At the RPBE level, silver substituted for silicon at the (011) twin boundary in C54-structured TiSi2 (solute coverage of one atom per 1.13 nm², a < b < c setting) (remark: not checked against measurements) shows a lowest segregation energy, referenced to a substitutional site in bulk TiSi2 (negative values favour segregation) of -0.33 eV.